crystal, system, theory, remark, σDW (negative if stripe domains are more stable) [meV/Å], wall width (from the steepest gradient between rows) [Å], ratio of the peak polar displacement between domain walls to that of the monodomain layer
uncharged 180° domain wall in an NbOI2-type monolayer of NbOI2, "at +4% strain along the metal-oxygen chain axis with the other axis held, started between two pairs of chains, two walls per 4 cells", r²SCAN+rVV10, "not checked against measurements; the wall may be at a saddle, and functionals differ widely", 0.83, 4.4, 1